First-principles data

1. RbCoO$_2$ (Pna2$_1$): r2SCAN+U magnetic moment 0.00 μB per atom
2. CoP2O6 (C2): r2SCAN+U (remark: the magnetic order is undecided) magnetic moment 0.00 μB per atom
3. GaCsSi2S6 (P1, #1): PBE magnetic moment 0.00 μB per atom
4. VRh$_3$Ir$_4$ (P4/mmm): r²SCAN magnetic moment 0.00 μB per atom
5. CaMgSi (P6$_3$/mmc): r²SCAN magnetic moment 0.00 μB per atom
6. CePtGe (Pnma): r²SCAN magnetic moment 0.00 μB per atom
7. CuReO$_4$ (I$\bar{4}$): PBE magnetic moment 0.00 μB per atom
8. KNaTe (Pnma): r2SCAN+rVV10 magnetic moment 0.00 μB per atom
9. FeCoIr$_2$ (P4/mmm): r2SCAN+rVV10 magnetic moment 0.00 μB per atom
10. calcite-type AlBO$_3$: PBE0 magnetic moment 0.00 μB per atom
11. YZr$_3$N$_5$ (Cm): r²SCAN magnetic moment 0.00 μB per atom
12. Fe$_5$Co$_3$ (P4/mmm): r²SCAN magnetic moment 2.40 μB per atom
13. ZrIrP (P6$_3$mc): r²SCAN magnetic moment 0.00 μB per atom
14. CsBO$_2$ (Cmc2$_1$): r²SCAN magnetic moment 0.00 μB per atom
15. FeCr$_3$S$_6$ (R3): r²SCAN magnetic moment 0.40 μB per atom
16. KSc(SO$_4$)$_2$ (P$\bar{3}$): r²SCAN magnetic moment 0.00 μB per atom